At the rev-vdW-DF2 level, a neutral Se-on-Sn antisite (site 2 of 2) in TiSn2PtSe8 (P2/m) (24-atom cell, from the pure elements) (remark: doubtful: it includes the strain energy of another functional's geometry) shows an E_f of 1.2 eV. At the PET-OMAD-S (machine-learned potential) level, the neutral copper vacancy (next to 7 Al and 5 Cu) in AgCu2Al5 (Cm) (24-atom cell, from the pure elements) shows an E_f of 0.9 eV. According to PBEsol, a neutral gallium self-interstitial in chalcopyrite CuGaTe2 (I-42d) (32-atom cell, from the pure elements) has an E_f of 1.6 eV. According to PBEsol, a neutral strontium self-interstitial in Sr2LuWO6 (C2/m) (30-atom cell, from the pure elements) (remark: doubtful: two programs disagree under PBEsol) has an E_f of 4.9 eV. At the rev-vdW-DF2 level, a neutral O vacancy in RuO2 (P42/mnm) (24-atom cell, O-rich) (remark: doubtful: it includes the strain energy of another functional's geometry) shows an E_f of 3.9 eV. According to PBEsol, the neutral manganese vacancy (site 1 of 2) in Rb2Mn3S4 (C2/m) (36-atom cell, from the pure elements) (remark: not the ground state) has an E_f of 0.5 eV. According to HSE06, a neutral copper-on-indium antisite (10-fold site) in CaCu4In8 (C2/m) (26-atom cell, from the pure elements) (remark: doubtful: it includes the strain energy of another functional's geometry) has an E_f of -0.6 eV. At the PBEsol level, the neutral tin vacancy in Sc6AlSn (P4/mmm) (32-atom cell, from the pure elements) shows an E_f of 4.2 eV. According to r2SCAN+SOC, the neutral arsenic vacancy (site 2 of 3) in In6NAs5 (Cm) (36-atom cell, from the pure elements) (remark: doubtful: it includes the strain energy of another functional's geometry) has an E_f of 2.3 eV. At the vdW-DF2 level, a neutral indium self-interstitial in Mg12PtIn3 (P4/mmm) (32-atom cell, from the pure elements) (remark: doubtful: it includes the strain energy of another functional's geometry) shows an E_f of 2.7 eV. At the rMS-RPBEl level, a neutral gallium-on-germanium antisite in CaRh3GaGe (P-6m2) (36-atom cell, from the pure elements) (remark: doubtful: it includes the strain energy of another functional's geometry) shows an E_f of 0.3 eV. At the r2SCAN+D3(BJ) level, the neutral platinum vacancy (next to 6 S) in Hf3Pt2S3Se7 (P3m1) (45-atom cell, from the pure elements) shows an E_f of 4.9 eV.